compound; space group; functional; volume per atom [Å3/atom]
MoW; Cmmm; DFT (PBE); 16.0